DFT results

| Crystal | Space group | System | Method | Calculated band gap [eV] | lab value |
|---|---|---|---|---|---|
| GaMnGe | P4/nmm, no. 129 | +0.75% shear, axes [110] and [001] | DFT-PBEsol | 0.00 | - |
| D022 VPt3 | I4/mmm | +3% biaxial strain in the (100) plane | DFT (LDA) | 0.00 | - |
| In2Al5As4Bi3 | R3m, no. 160 | cell parameters taken from In2Al5As4Sb3 | PBEsol+D3(BJ) | 0.00 | - |
| Cu2CaSr3 | P4/mmm, no. 123 | - | DFT-HSE06 | 0.00 | - |
| VNbO5 | P4/nmm, no. 129 | - | B1WC | 3.07 | - |
| ZrGeSb | P4/nmm, no. 129 | +2% strain along the [001] axis, no transverse cell relaxation | OFR2 | 0.00 | - |
| body-centered cubic V | - | bcc starting configuration | DFT-HSE06 | 0.00 | band gap = 0 eV (a metal, no gap) |
| Al2Ru4WTi | P4/mmm, no. 123 | - | DFT-HSE06 | 0.00 | - |